Crystal; Symmetry; System; Method; Near-Fermi-level density of states (DOS, window half-width ≈ 0.4 eV) [states/eV per atom]
Au1 Li2 Sn2; Fddd; -; r2SCAN meta-GGA; 0.242
PtCuZn3Sn2; P63/mmc; neutral Sn vacancy, 42-atom cell; DFT-LDA; 0.270
Ni1 Ru2 W1; P4/mmm; Co-on-Ni substitution, 1 of 8 replaced; HSE06 hybrid DFT; 0.353
Hf3Ge; P1; neutral Ge vacancy, 32-atom cell; r2SCAN meta-GGA; 0.834